When Si–O bond cleavage in SiF$_{3}$-OSi(OSiH$_{3}$)$_{3}$ (a cluster model of SiO$_{2}$) by HF together with H$_{3}$O⁺ in aqueous solution (3 further explicit waters, etchant at 1 mol/L, its parts already together, associative path) is calculated with B3LYP-D4/C-PCM (remark: this method missed its lab check), the Gibbs energy rise at 25 °C (between the two points that set ωB97M-V's barrier) is 35.1 kJ/mol. We ran CCSD(T)//ωB97X-D3(BJ) on the reaction GaH(NH$_{2}$)$_{2}$(g) + e⁻ → Ga(NH$_{2}$)$_{2}$(g) + H⁻(g) (remark: not checked against measurements) and found that its thermochemical threshold energy at 0 K is 2.87 eV. When hydrogen interstitial migration in ScAl$_{3}$ (space group Pm-3m, cubic) (at the highest saddle for diffusion in three dimensions, H next to 2 Al and 1 Sc) is calculated with r2SCAN meta-GGA, the Bader charge of H is -1.02 e and the Bader volume of H is 7.5 Å³. We ran scalar-relativistic PBE0 on the fluorine–cesium neutral-atom pair in isolation (lowest electronic state found, relative to the separate atoms) (remark: not checked against measurements) and found that its interaction energy (0.5 Å apart) is 957.5 eV, its interaction energy (0.6 Å apart) is 552.1 eV, its interaction energy (0.7 Å apart) is 340.5 eV, its interaction energy (0.8 Å apart) is 212.0 eV, its interaction energy (0.9 Å apart) is 128.6 eV and its interaction energy (1 Å apart) is 76.95 eV. We ran r²SCAN+rVV10 on the reaction AsH3(g) → AsH2* + H* (dissociative adsorption) at the two atoms of one dimer (bare Si and bare Si) on clean strained Si(001)-(2×1), ε$_{∥}$ = +1.5% (2.44 nm² cell) and found that its As-Si distance at the transition state (a bond that the reaction forms) is 2.40 Å, its H-Si distance at the transition state (a bond that the reaction forms) is 2.15 Å, its As-H distance at the transition state (a bond that the reaction breaks) is 1.63 Å and its lower bound on the transition state's imaginary frequency is 848 cm-1. We ran r²SCAN+rVV10 on polar orthorhombic (Pca21) HfO2 (stress-free) and found that its density is 10.560 g/cm³ and its effective polar phonon frequency is 312 cm-1. We ran PBEsol on rescaled r²SCAN geometries on a free-standing (100) slab, 1.29 nm thick, of AlNi (space group Pm-3m, cubic) (9 atomic layers, both faces Al-terminated, with 6.1 N atoms/nm² adsorbed in an ordered layer on the top face, 300 K, current along [010]) (remark: not checked against measurements) and found that its ballistic conductance per width (Fermi level shifted by -0.2 eV) is 13.8 G₀/nm, its ballistic conductance per width (Fermi level shifted by -0.1 eV) is 13.3 G₀/nm, its ballistic conductance per width (Fermi level shifted by +0.1 eV) is 13.9 G₀/nm and its ballistic conductance per width (Fermi level shifted by +0.2 eV) is 14.7 G₀/nm. We ran PBEsol on r²SCAN geometries on As_Rh at the ISF on the (111) plane in Rh (space group Fm-3m, cubic) (remark: not checked against measurements) and found that its segregation energy (on the site nearest the fault plane, negative if bound) is -0.117 eV. When H adatom on Ru(0001) already carrying 5.9 CH$_{3}$ species/nm² (1.02 nm² cell) is calculated with rev-vdW-DF2, the shortest bond from adsorbate H to surface Ru is 1.84 Å. We ran r²SCAN+rVV10 on an N atom (bonded to 2 C and Zr) of intact adsorbed Zr(NMe2)4 on bare Mo(110) surface (coverage 0.89 per nm²) and found that its shortest bond length N-C is 1.44 Å, its longest bond length N-C is 1.45 Å, its bond length N-Zr is 2.09 Å and its height above the adsorbate-free surface's top heavy atom is 4.8 Å. When the gas-phase dissociation Ta(NtBu)H2⁻ → TaH2⁻ + NtBu is calculated with ωB97M-V//ωB97X-D3(BJ) (remark: not checked against measurements; a ground state's spin is unsure), the dissociation energy at 0 K is 6.27 eV. When one H sitting in an O vacancy of amorphous In-Zn oxide having In:Zn = 2:1 (mean over sites) is calculated with r2SCAN meta-GGA (remark: a learned potential made the glass; not checked against measurements; the RPA puts such levels lower in energy; leaves out sites that trap nothing, so probably too deep for the whole film; some of its traps are shallow in r2SCAN, and may ionise in a larger cell), the transition level below conduction band (+1/-1) is -1.27 eV and the transition level below conduction band (+1/-1, after any downhill hop at each charge) is -1.43 eV.